DFT results

compound; space group; case; theory; remark; B_0 [GPa]
Mg₃TaSe₄; Cmmm, No. 65; -; MACE-MPA-0 (machine-learned potential); -; 71
Nb₃WPt₈; Immm, No. 71; -; SevenNet-l3i5 (machine-learned potential); -; 236
MnAu₈Cu₂; C2/m, No. 12; -; PET-OMat-S (machine-learned potential); -; 132
FeIr₂Ga; Fm3̄m, No. 225; at a pressure of 6 GPa; r2SCAN; doubtful; 281
Sc₂PdCu; P4/mmm, No. 123; -; PET-OMAD-S (machine-learned potential); -; 101
TiPt₂Al; P4/mmm, No. 123; -; r2SCAN; -; 207
HfCr4Al3; P4/mmm; -; r2SCAN; -; 125
TlMgSbBr6; P312; -; PBEsol; -; 16
KBa2O6Br; Fm-3m; -; PBEsol; -; 87
Co₂Pt₂Ni₃; R3m, No. 160; -; MACE-MPA-0 (machine-learned potential); -; 209
CaSnSb2O8; C2/m; -; r2SCAN; -; 176
Mg₃Hg₂S₅; I4̄m2, No. 119; -; PBEsol; -; 59
BaSrO₂; P4/mmm, No. 123; -; LDA; -; 93
Pb₄TaNbO₉; P3c1, No. 158; -; MACE-MPA-0 (machine-learned potential); -; 46
Y4SnAsS2; P2/m; -; PBEsol; -; 80
NbSn₂S₆; C2/m, No. 12; -; r²SCAN+D3(BJ); -; 37